DFT results

Formula  Symmetry  Case  Theory  Remark  Surface energy γ [J m-2]
CaPd2In7  I4/mmm  (100) surface, 4.6 Å film  PBEsol  -  0.8
LaOH  #216  (110) slab, 11.9 Å film  HSE06  -  0.7
TiZr2O6  #136  (100) slab, 7.1 Å film  r²SCAN-L  doubtful: it includes the strain energy of another functional's geometry  1.2
SnNiPd  #11  (100) slab, 7.7 Å film  PBEsol  -  1.5